{"formula": "ZrTiSe2Te2", "sg": "Pm", "xc": "PBE+D3(BJ)", "mean spacing of the layers [Å]": 6.275}